First-principles data

With r²SCAN, we obtain for Th₂AsS [P4/mmm, #123] an average volume per atom of 25.4 Å³ per atom. Calculations on CdHgGeSe₄ [I4̄, #82] with r²SCAN+rVV10 yield an average volume per atom of 26.4 Å³ per atom. With PBEsol, we obtain for Ni₂SiP₃ [P2₁, #4] an average volume per atom of 13.4 Å³ per atom. With r²SCAN, we obtain for Zr₂Ba₅O₉ [P2/c, #13] an average volume per atom of 17.7 Å³ per atom.